LDA predicts that monoclinic Cd2AsP3 (C2, monoclinic) has a transverse speed of sound in a polycrystal of 2.380 km/s and an elastic Debye temperature of 282.1 K.